ordered CdSe0.8S0.2 (#156) was studied in r2SCAN meta-GGA, where its volume equals 28.1 Å³ per atom. BNb2S (#194) was studied in r2SCAN meta-GGA, where its magnetic moment equals 0.00 μB per atom. Within r²SCANh, ordered Hg0.5Cd0.5O (#12) (remark: without LO-TO splitting) is found to have a highest zone-center phonon of 660 cm⁻¹. Within r²SCAN+rVV10, La2O2Si (#139) is found to have a density of 5.08 g/cm³, an energy above competing phases of 238 meV/atom and a cohesive energy of 6.31 eV/atom.